Simulation summary

crystal; space group; system; theory; remark; result
bare amorphous HfO2 surface; -; reaction Hf(acnac)* + Hacnac(g) → Hf(acnac)2* + H* (on O) (acnac = 4-iminopent-2-en-2-olate) at a top Hf atom (originally bonded to 5 O), surface unit cell of 1.19 nm²; r²SCAN+rVV10; "not checked against measurements; a state may be metastable; one patch of a glass that a learned potential made"; ΔE_rxn for the ligand-uptake step -0.91 eV
LaPd2In; P63/mmc; r2SCAN structure; r²SCAN with spin–orbit coupling + Boltzmann transport with a constant mean free path; the same calculation in r2SCAN missed its lab check; "normal Hall coefficient at 295 K (low field along a, negative for n-type conduction) -2.63 ×10⁻¹⁰ m³/C; low-field ordinary R_H (295 K, H ∥ c) -2.03 ×10⁻¹⁰ m³/C; directional mean of the ordinary Hall coefficient for ω_cτ ≪ 1 at 295 K (R_H < 0 for electrons) -2.43 ×10⁻¹⁰ m³/C"
bare Ir(111); -; "surface Ir atom (bonded to 9 Ir, and to In of the adsorbate; level with the adsorbate-free surface's top heavy atom; one of 3 alike) beside reacted InCl3 (split into Cl2In (on Ir) and Cl (on Ir)), coverage 0.98 per nm²"; RPBE ΔSCF on r²SCAN+rVV10 geometries; "its lab check passed, but had no case like this; other products may be lower"; "Ir 4f7/2 binding energy (referenced to the Fermi level, calibrated to one measured line) 60.32 eV; Ir 4f7/2 binding energy shift relative to the substrate peak -0.48 eV"
[010](102) symmetric tilt grain boundary in C11b-type WSi2; -; -; RPBE; "not checked against measurements; a lower structure may exist"; GB energy 1.751 J m-2
trigonal V2N; P-31m, trigonal; vacancy-assisted Al migration, V-site substitutional–vacancy pair, vacancy also on the V site; r²SCAN; -; "Bader atomic charge of aluminum in the transition-state configuration 1.71 e; local magnetic moment on Al in the transition state 0.0 μ_B; V_rel (saddle point) 0.5 Å3; minimum Al-N distance at the transition state 1.99 Å"
trigonal Al3Pd2; P-3m1, trigonal; vacant Al site, Al(2d) site; LAK + defect scattering theory; not checked against measurements; Δρ_0,avg/c in the dilute limit 16.5 μΩ cm per at.%
amorphous In-Ga-Zn-O (In:Ga:Zn = 4:2:3); -; "O atom (bonded to 3 In; 2.60 Å from the defect) at an O vacancy holding two H (charge 0; as two H on metals; the missing O was bonded to 3 In; nearest metals In at 2.0 Å, In at 2.2 Å, In at 2.3 Å, Ga at 3.0 Å and Zn at 3.1 Å)"; r²SCAN; "such values missed their lab check; a learned potential made the glass"; "electric quadrupole coupling constant C_Q of the O-17 nucleus 5.39 MHz; electric field gradient asymmetry parameter 0.39"
bare a-InGaZnO4 surface; -; "surface O atom (bonded to 2 Ga, and to In of the adsorbate; 0.4 Å below the adsorbate-free surface's top heavy atom) beside intact adsorbed InEt3, surface coverage 0.86 nm⁻²"; r²SCAN+rVV10; "one small patch, and a learned potential made the glass; at best metastable, as a reacted form is lower"; "shortest O–Ga bond length 1.85 Å; length of the longest oxygen–gallium bond 1.88 Å; oxygen–indium bond distance to the adsorbate 2.25 Å"